[PBE] Pt (Fm-3m), neutral B interstitial, 27-atom cell (remark: doubtful): density of states within about 0.4 eV of the Fermi energy = 1.402 states/eV per atom
[PBEsol] LiAc4HgGe2 (R-3m), Al substituting for Hg, 1 in 4: density of states within about 0.4 eV of the Fermi energy = 0.819 states/eV per atom
[r2SCAN] Ti8N5 (P-4m2, tetragonal), fluorine at the nitrogen position (FN) (site 2 of 4), 1 out of 10: density of states within about 0.4 eV of the Fermi energy = 0.595 states/eV per atom
[PBE] Cr3Ge (Pm-3n, cubic), neutral missing germanium atom (VGe), 32 atoms per supercell: density of states within about 0.4 eV of the Fermi energy = 0.742 states/eV per atom
[optB88-vdW] Cu2InAl3 (Fmm2, orthorhombic), neutral indium-on-copper antisite (InCu), 36 atoms per supercell: density of states within about 0.4 eV of the Fermi energy = 0.321 states/eV per atom
[PBE] L12 AuCu3 (Pm-3m, cubic), mercury at the gold position (HgAu), 1 out of 8: density of states within about 0.4 eV of the Fermi energy = 0.312 states/eV per atom
[PBEsol] LuTiN2 (P4/mmm): density of states within about 0.4 eV of the Fermi energy = 0.301 states/eV per atom
[PBE] PtPdSi (C2/m, monoclinic), zinc at the palladium position (ZnPd), 1 out of 8: density of states within about 0.4 eV of the Fermi energy = 0.445 states/eV per atom